Simulation summary

Ti3C2 MXene (P6_3/mmc, No. 194) by r2SCAN => mean density of states in a window of roughly ±0.2 eV centred on E_F 0.323 states/eV per atom
CdMnS2 (Cm, No. 8) by vdW-DF-cx => average volume per atom 23.2 Å³/atom
SnS2, sheet by PBE => computed band gap 0.67 eV
ordered ZnSn0.5Ge0.5O3 (R3, No. 146) by PBEsol => computed E_g^dir 1.104 eV